{"formula": "zinc blende AlN with Mg on 33.3% of the cation sites and Ta on 16.7% of the cation sites", "case": "stress-free, one quasi-random Al24Mg16Ta8N48 cell", "xc": "HSE06 on r2SCAN+rVV10 geometries", "remark": "not checked against measurements", "E − Ewz [meV per formula unit]": 96.4}